{"compound": "CsCl-type VFe (110)", "system": "8.0 Å slab", "method": "AM05", "WF [eV]": 4.18}
{"compound": "HfMoN2", "space_group": "P-6m2", "system": "(11-20) surface, 8.9 Å film", "method": "PBEsol", "WF [eV]": 3.96}
{"compound": "intermetallic AuCuSn2 (10-10)", "space_group": "P-3m1", "system": "14.7 Å slab", "method": "WC", "WF [eV]": 4.17}
{"compound": "tantalum vanadium hydride (TaVH)", "space_group": "Fdd2", "system": "(010) face, 9.1 Å slab", "method": "LDA", "WF [eV]": 4.67}